AB-type thermal ALD of Ru on Ru(0001) (A = Ru(C6H6)(chd), B = (CH3)2NNH2), doses: 10 Pa for 2 s then 100 Pa for 10 s, with 5 s purges, chd: 1,3-cyclohexadiene by a mean-field microkinetic model on optB88-vdW//rev-vdW-DF2 (worse than guessing on published processes) (remark: this model missed its lab check; the model has no sink for the precursor's carbon, so any that stays limits growth; self-limited growth, with solid C favoured) → net number of Ru atoms deposited per unit area per cycle at 400 °C 0.49 atoms/nm²